We ran PBEsol on K2MgF2Cl2 (space group I4/mmm, No. 139) and found that its harmonic mean of the directional hole effective masses is 1.641 m_e.

We ran PET-MAD-S 1.6 (machine-learned potential) on Cs2LiAsI6 (space group P4/mmm, No. 123) (+2% biaxial strain in the (001) plane) and found that its atomic volume is 41 Å³/atom.

We ran PET-OMat-S (machine-learned potential) on RhCo (space group R-3m, No. 166) (remark: not the ground state) and found that its relative energy E_rel (reference: Cmmm structure) is -154.0 meV per atom.

When SiTe2 (space group I-42d) is calculated with rev-vdW-DF2, the effective mass of electrons is 0.41 m_e.

When Ta2VN3 (space group P-62m) is calculated with MACE-MPA-0 (machine-learned potential) (remark: without LO-TO splitting), the highest optical phonon frequency at Γ is 601 cm^-1.

We ran HSEsol on Li3SbO4 (space group I4/mmm) and found that its calculated energy gap is 3.5 eV.

We ran PET-OMat-S (machine-learned potential) on ScB5N6 (space group Amm2, No. 38) (remark: doubtful: it includes the strain energy of another functional's geometry) and found that its formation enthalpy is -0.8 eV per atom.

We ran r2SCAN on 2H-copper indium oxide (space group P63/mmc, No. 194) and found that its relative energy E_rel (reference: P4mm structure) is -487.9 meV per atom.